Q: What does DSH give for PbPtO4 [I41md]?
A: The theoretical E_gap is 2.40 eV.

Q: What does rev-vdW-DF2 give for ordered CuAlSe0.5S1.5 [C2] (remark: doubtful: it includes the strain energy of another functional's geometry)?
A: The mixing enthalpy with respect to I-42d CuAlSe2 and I-42d CuAlS2 is 5.370 meV atom⁻¹.

Task: estimate the r²SCAN+D3(BJ) result for MgZnSe2 [R-3m].
Answer: electron effective mass 0.24 m₀

Task: estimate the PET-OMAD-S (machine-learned potential) result for InGa2Al3P6 [P-4m2] (at 1.5 GPa).
Answer: average κL at 300 K 26.72 W/(m·K), 300 K lattice thermal conductivity (LTC) transverse to the c axis 31.02 W/(m·K), κL,c(300 K) 18.11 W/(m·K) and direction-averaged lattice contribution to the thermal conductivity at 300 K with every element isotopically pure 27.00 W/(m·K)

Q: What does GAM give for Ge3Sn6C [R3m] (at 6 GPa)?
A: The DOS within ~0.2 eV of EF is 0.134 states/eV per atom.

Task: estimate the PET-OMat-S (machine-learned potential) result for MgPtPd2 [P4/mmm] (+2% biaxial strain in the (001) plane).
Answer: lowest zone-centre optic mode frequency (negative when imaginary) 108.2 cm^-1

Task: estimate the DFT (r2SCAN) result for Si2CGe [P3m1] (+2.4% biaxial strain in the (0001) plane).
Answer: product of resistivity and electron mean free path along the c direction 93.31 10⁻¹⁶ Ω m², strain energy per atom 12.30 meV atom⁻¹, direction-averaged in-plane stress σip (positive for tension) 5.417 GPa and average band velocity magnitude at EF 3.718 10⁵ m/s

Q: What does DFT (PBEsol) give for HgCd5S3Se3 [P3m1]?
A: The V/N is 26.5 Å³/atom.